Computed values

tetragonal In2BaTe4 (101) surface [P4/nbm, #125], 8.1 Å thick film
functional: MACE-MPA-0 (machine-learned potential)
surface energy: 0.33 J/m2

Rh3GeBi2 [Cmc21], (100) surface, 11.6 Å film
functional: HSE06
remark: doubtful: it includes the strain energy of another functional's geometry
surface energy: 0.83 J/m2

YScPt2 [Fm-3m], (110) surface, 7.1 Å film
functional: GGA-PBEsol
surface energy: 1.20 J/m2

monoclinic Sc2Y3 (001) surface [C2/c, #15], 12.4 Å thick film
functional: LDA
remark: doubtful: it includes the strain energy of another functional's geometry
surface energy: 1.34 J/m2

cadmium metagermanate perovskite (100) surface, 10.6 Å thick film
functional: HSE06
remark: doubtful: the cells may differ in a second way, such as a distortion that only some of them made, so their differences needn't come from the stated change
surface energy: 0.78 J/m2

rhombohedral CoLa2Si (11-20) surface [R3m, #160], 4.0 Å thick film
functional: SevenNet-l3i5 (machine-learned potential)
surface energy: 0.97 J/m2

monoclinic SnNiAuIn (010) surface [C2/m, #12], 8.3 Å thick film
functional: GGA-PBEsol
surface energy: 1.09 J/m2

tetragonal Al3Ni3PtCo (110) surface [P4mm, #99], 8.0 Å thick film
functional: GGA-PBEsol
surface energy: 2.02 J/m2